Relaxed structures from a DFT study of one Cd atom on free-standing monolayer 1H-MoTe2 with one Te vacancy in the upper face

They can include metastable forms and reference structures, such as a clean host or a free molecule. Learned potentials proposed many of the starting structures, and made any amorphous part.

A slab (CdMo21Te41), relaxed in r2SCAN+rVV10:
63
Lattice="15.928 3.0653 0 -10.6187 12.2614 0 0 0 18" pbc="T T F"
Te -0.002 0.002 7.23
Te -1.779 3.088 7.167
Te 1.778 3.088 7.169
Te 5.307 3.064 7.25
Te 8.843 3.068 7.22
Te 12.364 3.064 7.169
Te -3.544 6.133 7.215
Te -0.002 6.129 7.243
Te 3.544 6.134 7.22
Te 7.078 6.13 7.225
Te 10.62 6.13 7.25
Te -5.314 9.198 7.243
Te -1.772 9.196 7.212
Te 1.768 9.194 7.215
Te 8.847 9.19 7.22
Te 3.524 12.245 7.167
Te 7.09 12.244 7.169
Te -7.058 12.26 7.167
Te -3.539 12.262 7.215
Te 0.001 12.262 7.244
Te 5.307 9.2 7.25
Mo 1.826 1.055 8.942
Mo 14.1 4.122 8.943
Mo 5.306 13.22 8.942
Mo -0.001 4.043 9.003
Mo -3.508 4.097 9.016
Mo 3.507 4.096 9.017
Mo 7.093 4.096 9.028
Mo 10.626 4.056 9.018
Mo -5.312 7.13 9.02
Mo 5.309 7.135 9.028
Mo -1.792 7.163 9.018
Mo 1.788 7.164 9.02
Mo 8.831 7.161 9.028
Mo -7.121 10.243 9.003
Mo -3.522 10.23 9.018
Mo -0.001 10.195 9.018
Mo 3.513 10.244 9.017
Mo 7.1 10.243 9.017
Mo -5.32 13.25 9.016
Mo -1.791 13.294 9.021
Mo 1.808 13.307 9.004
Cd -0.002 0.002 10.817
Te -1.749 3.036 10.814
Te 1.747 3.035 10.812
Te 5.298 3.058 10.794
Te 8.853 3.063 10.826
Te 12.425 3.063 10.813
Te -3.539 6.128 10.823
Te -0.003 6.117 10.784
Te 3.534 6.127 10.826
Te 7.078 6.131 10.833
Te 10.628 6.126 10.794
Te -5.324 9.205 10.784
Te -1.772 9.196 10.824
Te 1.77 9.201 10.823
Te 5.307 9.209 10.794
Te 8.845 9.202 10.826
Te -7.119 12.259 10.814
Te -3.546 12.26 10.823
Te 0.012 12.268 10.784
Te 3.554 12.298 10.814
Te 7.06 12.297 10.812

A slab (CdMo21Te41), relaxed in r2SCAN+rVV10:
63
Lattice="15.928 3.0653 0 -10.6187 12.2614 0 0 0 18" pbc="T T F"
Te -0.002 0.033 6.192
Te -1.786 3.061 6.406
Te 1.783 3.055 6.411
Te 12.416 3.132 6.412
Te -0.001 6.154 6.442
Te -5.319 9.232 6.442
Te -7.105 12.324 6.406
Te 0.006 12.299 6.442
Te 3.577 12.3 6.407
Te 7.032 12.303 6.413
Te 5.318 3.1 6.46
Te 8.859 3.106 6.463
Te 3.539 6.149 6.462
Te -3.545 6.158 6.454
Te 7.077 6.163 6.476
Te 10.61 6.171 6.46
Te -1.772 9.228 6.452
Te 1.774 9.228 6.454
Te 5.305 9.218 6.459
Te 8.834 9.235 6.463
Te -3.544 12.299 6.454
Mo 1.614 0.958 8.123
Mo 14.317 4.035 8.123
Mo 5.301 13.499 8.124
Mo 5.282 1.055 8.237
Mo -3.529 4.096 8.237
Mo -0.003 4.061 8.194
Mo 3.528 4.087 8.243
Mo 10.65 4.127 8.243
Mo -5.32 7.19 8.248
Mo -1.771 7.174 8.242
Mo 1.769 7.175 8.247
Mo -7.131 10.28 8.195
Mo -3.551 10.255 8.242
Mo 0.007 10.256 8.242
Mo 3.552 10.272 8.237
Mo 7.054 10.275 8.243
Mo -1.763 13.321 8.248
Mo 1.819 13.344 8.195
Mo 7.087 4.115 8.266
Mo 5.299 7.179 8.266
Mo 8.847 7.195 8.266
Te -1.71 2.974 9.984
Te 1.704 2.962 9.98
Te 8.885 3.095 10.048
Te 12.536 3.11 9.98
Te -3.536 6.148 10.035
Te -0.003 6.107 10.015
Te 3.517 6.132 10.048
Te -1.771 9.228 10.033
Te 1.778 9.24 10.035
Te -5.359 9.258 10.016
Te 8.83 9.262 10.048
Te -7.219 12.302 9.984
Te -3.557 12.297 10.035
Te 0.048 12.32 10.016
Te 3.614 12.409 9.984
Te 6.992 12.417 9.981
Te 5.296 3.082 10.05
Te 7.077 6.163 10.061
Te 10.637 6.161 10.05
Te 5.299 9.246 10.051
Cd -0.002 0.039 11.808

A slab (CdMo21Te41), relaxed in r2SCAN+rVV10:
63
Lattice="15.928 3.0653 0 -10.6187 12.2614 0 0 0 18" pbc="T T F"
Cd 1.91 1.104 5.631
Te 5.269 15.305 8.504
Te -1.818 3.013 8.711
Te 1.751 3.023 8.709
Te 12.386 3.084 8.721
Te -0.032 6.11 8.748
Te -5.347 9.177 8.749
Te -0.026 12.25 8.748
Te -7.123 12.265 8.703
Te 3.547 12.252 8.715
Te 7.002 12.25 8.716
Te 5.291 3.052 8.763
Te 8.83 3.058 8.769
Te -3.576 6.106 8.76
Te 3.511 6.102 8.768
Te 7.048 6.114 8.785
Te 10.579 6.123 8.77
Te -1.802 9.18 8.757
Te 1.747 9.18 8.759
Te 5.274 9.168 8.768
Te 8.803 9.184 8.77
Te -3.573 12.252 8.759
Mo 1.599 0.916 10.409
Mo 14.282 3.993 10.437
Mo 5.274 13.44 10.437
Mo -0.038 4.015 10.498
Mo 3.499 4.039 10.548
Mo -1.803 7.127 10.549
Mo 12.369 7.113 10.546
Mo -7.161 10.225 10.499
Mo -3.58 10.207 10.547
Mo -0.023 10.206 10.548
Mo 3.522 10.223 10.545
Mo -5.367 13.268 10.543
Mo 1.787 13.294 10.499
Mo 7.058 4.065 10.573
Mo 10.619 4.078 10.552
Mo -5.349 7.136 10.556
Mo 1.74 7.127 10.553
Mo 5.269 7.129 10.574
Mo 8.816 7.147 10.575
Mo 7.024 10.225 10.551
Mo -1.794 13.272 10.554
Te -1.738 2.931 12.293
Te 1.673 2.912 12.276
Te 12.503 3.059 12.287
Te -3.566 6.099 12.343
Te -0.034 6.06 12.319
Te -5.388 9.208 12.32
Te -1.802 9.18 12.339
Te 1.748 9.191 12.341
Te -3.589 12.249 12.341
Te -7.251 12.252 12.281
Te 0.016 12.27 12.32
Te 3.58 12.359 12.291
Te 6.968 12.365 12.289
Te 5.265 3.032 12.355
Te 8.854 3.046 12.357
Te 3.486 6.081 12.355
Te 7.047 6.113 12.369
Te 10.606 6.113 12.358
Te 5.269 9.196 12.358
Te 8.8 9.213 12.357

A slab (CdMo21Te41), relaxed in r2SCAN+rVV10:
63
Lattice="15.928 3.0653 0 -10.6187 12.2614 0 0 0 18" pbc="T T F"
Cd 5.309 13.081 5.626
Te -0.001 0.012 8.51
Te -1.784 3.03 8.721
Te 1.783 3.024 8.726
Te 12.415 3.104 8.721
Te -7.105 12.295 8.716
Te 3.561 12.263 8.708
Te 7.048 12.264 8.713
Te 5.319 3.07 8.774
Te 8.859 3.077 8.775
Te -3.545 6.125 8.764
Te 0 6.125 8.754
Te 3.54 6.116 8.774
Te 7.077 6.132 8.789
Te 10.609 6.141 8.773
Te -5.314 9.201 8.753
Te -1.77 9.198 8.762
Te 1.775 9.196 8.763
Te 5.304 9.184 8.768
Te 8.835 9.201 8.772
Te -3.546 12.272 8.765
Te 0 12.27 8.753
Mo 1.623 0.929 10.443
Mo 14.308 4.005 10.443
Mo 5.301 13.449 10.413
Mo -0.002 4.033 10.505
Mo 3.553 10.241 10.547
Mo -7.126 10.252 10.503
Mo 1.815 13.318 10.504
Mo 5.281 1.024 10.551
Mo 3.528 4.057 10.557
Mo 7.088 4.085 10.579
Mo 10.65 4.097 10.556
Mo -1.772 7.145 10.553
Mo 1.77 7.146 10.559
Mo 5.298 7.148 10.578
Mo 12.399 7.131 10.551
Mo -5.319 7.157 10.557
Mo 8.846 7.165 10.579
Mo -3.548 10.226 10.553
Mo 0.008 10.225 10.552
Mo 7.054 10.243 10.553
Mo -1.767 13.292 10.56
Te -1.709 2.948 12.296
Te 1.705 2.936 12.293
Te 12.53 3.076 12.294
Te -3.536 6.118 12.346
Te -0.003 6.08 12.325
Te -5.356 9.227 12.324
Te -1.77 9.199 12.344
Te 1.78 9.212 12.345
Te -7.214 12.267 12.297
Te -3.558 12.266 12.348
Te 0.046 12.29 12.324
Te 3.614 12.381 12.285
Te 6.991 12.387 12.281
Te 5.297 3.051 12.363
Te 8.885 3.066 12.362
Te 3.517 6.102 12.361
Te 7.077 6.134 12.374
Te 10.636 6.132 12.362
Te 5.299 9.217 12.359
Te 8.83 9.233 12.359

A slab (CdMo21Te41), relaxed in r2SCAN+rVV10:
63
Lattice="15.928 3.0653 0 -10.6187 12.2614 0 0 0 18" pbc="T T F"
Cd -8.502 11.031 5.594
Te 15.916 3.072 8.541
Te -1.79 3.03 8.748
Te 1.779 3.028 8.746
Te -7.097 12.303 8.747
Te 3.571 12.271 8.741
Te 5.319 3.071 8.805
Te 8.856 3.079 8.807
Te 12.414 3.105 8.755
Te -3.549 6.124 8.791
Te -0.003 6.127 8.779
Te 3.538 6.117 8.803
Te 7.074 6.132 8.822
Te 10.605 6.141 8.804
Te -5.319 9.199 8.771
Te -1.774 9.199 8.788
Te 1.775 9.199 8.792
Te 5.302 9.184 8.804
Te 8.828 9.2 8.803
Te -3.546 12.275 8.792
Te 0 12.27 8.781
Te 7.028 12.258 8.753
Mo 1.62 0.93 10.46
Mo -0.006 4.034 10.53
Mo 14.306 4.01 10.475
Mo -7.133 10.249 10.519
Mo 1.814 13.314 10.531
Mo 5.301 13.458 10.46
Mo 5.285 1.027 10.586
Mo 3.523 4.055 10.584
Mo 7.085 4.085 10.612
Mo 10.647 4.097 10.587
Mo -1.775 7.146 10.578
Mo 1.767 7.146 10.586
Mo 5.294 7.147 10.611
Mo 12.395 7.132 10.579
Mo -5.324 7.158 10.584
Mo 8.844 7.166 10.611
Mo -3.553 10.227 10.576
Mo 0.005 10.225 10.579
Mo 3.55 10.245 10.577
Mo 7.053 10.238 10.591
Mo -1.766 13.291 10.59
Te 1.699 2.932 12.316
Te -1.711 2.953 12.326
Te 12.528 3.076 12.324
Te -5.364 9.23 12.345
Te -7.219 12.264 12.32
Te 3.611 12.381 12.32
Te 6.997 12.387 12.316
Te 5.292 3.053 12.395
Te 8.883 3.064 12.393
Te -3.54 6.121 12.373
Te -0.007 6.08 12.351
Te 3.511 6.1 12.39
Te 7.074 6.134 12.406
Te 10.635 6.132 12.394
Te -1.776 9.199 12.368
Te 1.776 9.211 12.373
Te 5.293 9.215 12.394
Te 8.832 9.232 12.393
Te -3.556 12.264 12.378
Te 0.045 12.288 12.353

A slab (CdMo21Te41), relaxed in r2SCAN+rVV10:
63
Lattice="15.928 3.0653 0 -10.6187 12.2614 0 0 0 18" pbc="T T F"
Cd 0.005 2.435 5.595
Te 5.307 15.311 8.539
Te -1.798 3.028 8.745
Te 12.413 3.091 8.744
Te -7.105 12.282 8.739
Te 3.578 12.26 8.748
Te 1.797 3.023 8.75
Te 5.321 3.064 8.802
Te 8.859 3.069 8.802
Te -3.55 6.117 8.791
Te 0 6.12 8.769
Te 3.545 6.11 8.802
Te 7.078 6.125 8.822
Te 10.607 6.135 8.803
Te -5.319 9.19 8.779
Te -1.773 9.19 8.787
Te 1.778 9.19 8.79
Te 5.306 9.178 8.803
Te 8.832 9.194 8.806
Te -3.546 12.263 8.791
Te 0.002 12.259 8.778
Te 7.031 12.261 8.754
Mo 1.62 0.927 10.457
Mo -0.002 4.024 10.516
Mo 14.31 4.003 10.457
Mo -7.13 10.239 10.53
Mo 1.816 13.303 10.528
Mo 5.301 13.449 10.474
Mo 5.279 1.016 10.575
Mo 3.533 4.053 10.589
Mo 7.089 4.075 10.61
Mo 10.652 4.088 10.582
Mo -1.773 7.135 10.575
Mo 1.771 7.136 10.582
Mo 5.299 7.141 10.61
Mo 12.395 7.127 10.584
Mo -5.32 7.15 10.589
Mo 8.846 7.157 10.611
Mo -3.55 10.217 10.578
Mo 0.007 10.215 10.577
Mo 3.552 10.233 10.579
Mo 7.054 10.236 10.587
Mo -1.765 13.282 10.585
Te -1.704 2.941 12.318
Te 1.7 2.931 12.314
Te 12.538 3.069 12.314
Te -0.004 6.065 12.343
Te -7.222 12.262 12.318
Te 3.606 12.367 12.325
Te 6.999 12.376 12.323
Te 5.298 3.04 12.393
Te 8.888 3.055 12.389
Te -3.535 6.113 12.376
Te 3.515 6.096 12.392
Te 7.077 6.123 12.405
Te 10.637 6.121 12.394
Te -5.357 9.221 12.352
Te -1.772 9.188 12.367
Te 1.776 9.199 12.371
Te 5.298 9.208 12.393
Te 8.831 9.224 12.392
Te -3.558 12.257 12.372
Te 0.046 12.279 12.35

A slab (CdMo21Te41), relaxed in r2SCAN+rVV10:
63
Lattice="15.928 3.0653 0 -10.6187 12.2614 0 0 0 18" pbc="T T F"
Te -0.151 0.233 6.786
Te 1.748 3.221 6.909
Te 7.25 12.02 6.897
Te -1.84 3.132 7.04
Te -5.164 9.112 7.005
Te 5.255 3.02 7.107
Te -3.529 6.112 7.117
Te 3.524 6.149 7.144
Te 10.601 6.075 7.146
Te -0.017 6.206 7.103
Te 8.883 9.106 7.12
Te -7.236 12.185 7.074
Te -3.566 12.248 7.136
Te 8.833 3.032 7.188
Te 12.378 3.012 7.231
Te 7.047 6.096 7.167
Te -1.714 9.242 7.176
Te 5.232 9.193 7.183
Te 1.838 9.291 7.249
Te 0.096 12.29 7.261
Te 3.986 12.502 7.691
Mo -9.428 10.949 8.534
Mo 1.501 1.296 8.678
Mo -0.035 4.092 8.839
Mo 14.202 4.222 8.837
Mo -6.946 9.955 8.79
Mo 3.457 4.04 8.883
Mo 7.008 4.034 8.942
Mo -5.278 7.143 8.901
Mo 1.741 7.146 8.944
Mo 8.859 7.107 8.945
Mo 12.382 7.138 8.922
Mo -1.788 7.156 8.925
Mo 7.077 10.083 8.905
Mo -3.57 10.199 8.924
Mo -5.42 13.231 8.87
Mo 10.599 4.09 8.982
Mo 5.285 7.129 8.964
Mo 0.021 10.241 9.025
Mo -1.814 13.243 8.974
Mo 3.598 10.191 9.124
Mo 1.765 13.321 9.145
Te -7.445 12.15 10.426
Te 6.963 12.217 10.544
Cd 4.628 14.449 10.504
Te 1.648 3.037 10.69
Te 5.195 2.978 10.691
Te 8.795 3.037 10.748
Te -1.732 3.081 10.705
Te -3.543 6.112 10.718
Te -0.034 6.1 10.7
Te 3.498 6.066 10.715
Te 7.062 6.076 10.733
Te -5.307 9.151 10.746
Te -1.802 9.189 10.742
Te 8.878 9.171 10.713
Te -3.672 12.239 10.714
Te 12.417 3.186 10.806
Te 10.613 6.137 10.758
Te 1.744 9.126 10.815
Te 5.365 9.117 10.812
Te -0.079 12.269 10.843
Te 3.322 12.082 11.214

A slab (CdMo21Te41), relaxed in r2SCAN+rVV10:
63
Lattice="15.928 3.0653 0 -10.6187 12.2614 0 0 0 18" pbc="T T F"
Cd 5.299 14.747 6.374
Te -1.743 3.015 7.873
Te 1.784 3.064 7.882
Te 8.803 3.111 7.94
Te 12.323 3.065 7.868
Te -3.484 6.122 7.913
Te 3.557 6.229 7.928
Te 7.06 6.231 7.938
Te -5.227 9.176 7.935
Te -1.787 9.192 7.915
Te 1.656 9.166 7.85
Te 8.971 9.172 7.852
Te -7.038 12.28 7.871
Te -3.566 12.287 7.925
Te -0.105 12.253 7.942
Te 3.346 12.31 7.881
Te 7.266 12.319 7.879
Te 5.273 3.13 7.997
Te 0.013 6.066 8.019
Te 10.654 6.149 7.999
Te 5.312 9.448 8.059
Mo 0.008 3.921 9.748
Mo -3.431 4.127 9.741
Mo 10.608 4.052 9.738
Mo 3.458 4.202 9.741
Mo 7.078 4.187 9.737
Mo -5.249 7.103 9.734
Mo -1.795 7.177 9.737
Mo 1.803 7.214 9.738
Mo 8.843 7.223 9.738
Mo 5.303 7.26 9.738
Mo -3.507 10.238 9.733
Mo -0.04 10.177 9.733
Mo -6.925 10.295 9.724
Mo 3.197 10.25 9.738
Mo 7.424 10.264 9.737
Mo 5.307 11.881 9.711
Mo -5.322 13.274 9.738
Mo -1.842 13.314 9.734
Mo 1.607 13.357 9.724
Te 5.309 14.854 9.741
Mo 2.043 1.168 9.759
Mo 13.87 4.21 9.761
Te 5.314 9.448 11.408
Te 5.276 3.127 11.48
Te 8.801 3.106 11.533
Te 0.011 6.075 11.463
Te 10.652 6.148 11.479
Te 7.06 6.231 11.538
Te -5.235 9.177 11.524
Te -3.561 12.284 11.544
Te -0.098 12.252 11.518
Te -1.753 3.034 11.626
Te 12.307 3.047 11.615
Te 1.793 3.079 11.617
Te -3.486 6.129 11.561
Te 3.558 6.233 11.55
Te -1.789 9.196 11.554
Te 1.652 9.17 11.622
Te 8.973 9.177 11.619
Te -7.021 12.262 11.61
Te 3.356 12.318 11.552
Te 7.256 12.327 11.552

A slab (CdMo21Te41), relaxed in r2SCAN+rVV10:
63
Lattice="15.928 3.0653 0 -10.6187 12.2614 0 0 0 18" pbc="T T F"
Te -0.035 0.218 6.976
Te 1.782 3.147 7.132
Te -1.779 3.184 7.1
Te 12.396 3.089 7.238
Te -3.489 6.168 7.237
Te 9.008 9.125 7.184
Te 1.679 9.233 7.188
Te 7.178 12.215 7.229
Te -7.145 12.29 7.233
Te 5.291 3.107 7.294
Te 8.835 3.093 7.275
Te 10.661 6.132 7.293
Te 0.014 6.2 7.263
Te 3.561 6.222 7.265
Te 7.089 6.187 7.292
Te -5.321 9.189 7.326
Te -1.808 9.254 7.266
Te -3.611 12.306 7.27
Te -0.092 12.277 7.254
Te 3.524 12.397 7.346
Te 5.338 9.367 7.433
Mo 1.69 1.173 8.917
Mo 14.211 4.317 8.891
Mo -3.449 4.136 9.043
Mo 0.007 4.07 8.974
Mo 3.475 4.155 9.043
Mo 5.223 1.04 9.062
Mo 7.086 4.136 9.077
Mo 10.641 4.083 9.055
Mo -5.252 7.079 9.081
Mo -1.779 7.207 9.053
Mo 1.788 7.24 9.057
Mo 5.319 7.193 9.09
Mo 8.892 7.183 9.083
Mo -0.03 10.237 9.077
Mo 3.22 10.215 9.109
Mo 7.501 10.159 9.107
Mo -7.122 10.262 9.07
Mo -3.56 10.271 9.074
Mo -1.841 13.307 9.075
Mo 1.6 13.305 9.069
Mo 5.386 11.66 9.166
Cd 5.29 14.496 9.921
Te -1.683 3.08 10.844
Te 1.705 3.074 10.823
Te 5.261 3.109 10.832
Te 12.541 3.148 10.775
Te 0.011 6.124 10.791
Te 10.7 6.122 10.833
Te -5.31 9.199 10.833
Te 5.333 9.325 10.798
Te -7.271 12.339 10.817
Te 8.857 3.095 10.867
Te -3.459 6.133 10.881
Te 3.529 6.181 10.862
Te 7.094 6.171 10.876
Te -1.81 9.233 10.868
Te -3.632 12.309 10.874
Te -0.102 12.286 10.897
Te 3.4 12.322 10.932
Te 9.039 9.1 11
Te 1.644 9.176 10.973
Te 7.264 12.178 11.024
